Calculated properties

* KLiMgSe<sub>2</sub> in I-4m2: r2SCAN+rVV10 magnetic moment 0.00 μ_B/atom
* LaCuW<sub>2</sub>O<sub>8</sub> in P-1: DFT (r2SCAN) magnetic moment 0.00 μ_B/atom
* Na2V2As2O in I4/mmm: DFT (r2SCAN) magnetic moment 0.00 μ_B/atom
* KNiFeF<sub>6</sub> in Pmmm: r2SCAN+U magnetic moment 0.00 μ_B/atom